DFT results

Q: What does PBEsol+D3(BJ) give for ZnSnO2 (I4mm)?
A: The computed band gap is 1.28 eV.